Simulation summary

Q: What does DFT (PBEsol) give for ordered TiNb4Ge1.5Si1.5 (P1)?
A: The density of states N(E) averaged over approximately EF ± 0.4 eV is 0.665 states/eV per atom.